Computed values

Calculations on a film with its surfaces parallel to the (110) planes of FeCo (thickness of about 12 Å, with substitution of the outermost Fe by Al) with DFT-LDA yield a work function Φ of 4.95 eV.